Formula	System	Method	Tensile surface stress averaged over directions [N/m]
gamma-CuTi-type AgZr(001) surface	Ag-terminated, with Zr beneath	DFT-r2SCAN	2.5